Ba2AgF7 (C2/m)
functional: G0W0 from r2SCAN, before the exciton
calculated Eg (G0W0, no excitonic correction): 4.30 eV

CaMg2P2 (P-3m1)
functional: G0W0 from r2SCAN, before the exciton
calculated Eg (G0W0, no excitonic correction): 2.64 eV

Y2O2(O2) (C2/m)
functional: G0W0 from r2SCAN, before the exciton
calculated Eg (G0W0, no excitonic correction): 6.54 eV

Cl₄F₄Si₃ (P1)
functional: G0W0 from r2SCAN, before the exciton
calculated Eg (G0W0, no excitonic correction): 4.25 eV

Na₃AgCl₄ (sodium silver chloride) (Pm3̄m)
functional: G0W0 from r2SCAN, before the exciton
calculated Eg (G0W0, no excitonic correction): 4.26 eV

beta-GaLiO₂
functional: G0W0 from r2SCAN, before the exciton
calculated Eg (G0W0, no excitonic correction): 6.20 eV

alpha-O₂Se
functional: G0W0 from r2SCAN, before the exciton
calculated Eg (G0W0, no excitonic correction): 5.87 eV

LiAlC (lithium aluminum carbide) (F4̄3m)
functional: G0W0 from r2SCAN, before the exciton
calculated Eg (G0W0, no excitonic correction): 1.87 eV

ZnC2PH6Cl (Cmc21)
functional: G0W0 from r2SCAN, before the exciton
calculated Eg (G0W0, no excitonic correction): 4.90 eV

HfS₂SeSr (Pnma)
functional: G0W0 from r2SCAN, before the exciton
calculated Eg (G0W0, no excitonic correction): 1.56 eV

As₂HfK₂O₆ (R3̄m)
functional: G0W0 from r2SCAN, before the exciton
calculated Eg (G0W0, no excitonic correction): 5.91 eV

Ge₂O₇Rb₂Si₂ (P3̄m1)
functional: G0W0 from r2SCAN, before the exciton
calculated Eg (G0W0, no excitonic correction): 5.86 eV

Rb₂WO₄ (rubidium tungsten oxide) (Fddd)
functional: G0W0 from r2SCAN, before the exciton
calculated Eg (G0W0, no excitonic correction): 7.17 eV